Simulation summary

## SiTe$_{3}$Y in P$\bar{3}$1m
r²SCAN+rVV10 results
electron effective mass m*: 0.44 m₀

## Cu$_{3}$NaS$_{2}$SeTeZr in Cm
DFT-LDA results
electron effective mass m*: 0.29 m₀